Calculated properties

According to r2SCAN+rVV10, the neutral point defect Pb(Zr) (8-fold site) in zirconium lead antimonide Zr5Pb3Sb (P63/mcm, hexagonal) (36-atom cell, from the pure elements) has a defect formation energy of 2.5 eV.
According to HISS, the (11-20) surface of In4P2AsSb (P3m1) (8.6 Å film) (remark: doubtful: it includes the strain energy of another functional's geometry) has a surface energy of 0.5 J/m2.
According to HSE03, the (100) surface of Hf2Nb2CN2 (Imm2) (6.6 Å film) has a density of states within about 0.2 eV of the Fermi level of 0.452 states/eV per atom.
According to DFT (PBEsol), Sr2Ag6Sn (P-3m1) has a calculated band gap of 0.0 eV.
At the optPBE-vdW level, the neutral point defect V(Ni) in NiAu2In intermetallic (P4/mmm, tetragonal) (32-atom cell) shows a density of states within about 0.4 eV of the Fermi level of 0.454 states/eV per atom.
At the B3LYP level, the indium nitride InN (F-43m, cubic) shows a calculated widest gap near the Fermi level of 0.902 eV and a calculated gap between filled and empty levels of 0.902 eV. In experiments on it, the band gap is 0.61 eV (zincblende, direct).
At the r2SCAN+D3(BJ) level, the point defect As(Te) (site 2 of 3) in ordered Hg0.6Zn0.4Te (F222, orthorhombic) (1 in 15) shows a substitution energy of 1.0 eV.
At the TM level, the lithium osmium chloride Li2OsCl6 (R-3, rhombohedral) shows a density of states within about 0.2 eV of the Fermi level of 0.616 states/eV per atom, a spin polarisation near the Fermi level of -100 % and a largest spin moment on one atom of 1.464 μB.
According to HSE06 hybrid DFT, Ba3In2O5Te (P4/mmm) has a calculated band gap of 0.7 eV.
At the DFT (PBEsol) level, the barium gallium oxide Ba3GaO5 (I4/mcm, tetragonal) shows a density of states within about 0.4 eV of the Fermi level of 1.020 states/eV per atom.
According to PET-OMAD-S (machine-learned potential), Pb7S3Se4(110) (C2/m, monoclinic) (8.3 Å film) has a surface energy of 0.4 J/m2.
At the r2SCAN meta-GGA level, the (11-20) surface plane of RuRhCoAl intermetallic (P3m1, trigonal) (4.1 Å film) shows a mean distance to the nearest neighbour of 2.450 Å, a distance between the film's outermost nuclei of 2.905 Å and a shortest distance between two atoms of 2.311 Å.
According to r2SCAN+D3(BJ)-ATM, the (11-20) surface plane of strontium tin oxide SrSnO3 (R-3c, rhombohedral) (5.8 Å film) has a surface energy of 1.3 J/m2.
At the r2SCAN+SOC level, Hg substituting for In in Mg2InBi (Pmmn) (1 in 8) shows a density of states within about 0.4 eV of the Fermi level of 0.430 states/eV per atom.
According to rVV10, the neutral point defect V(Hf) (site 1 of 4) in Hf4ZrS9Te (P3m1, trigonal) (45-atom cell) has a density of states within about 0.4 eV of the Fermi level of 0.076 states/eV per atom.
At the PET-MAD-S 1.6 (machine-learned potential) level, AlGa3NPAs2 (Cm) shows a transverse speed of sound in a polycrystal of 3.364 km/s and an elastic Debye temperature of 418.8 K.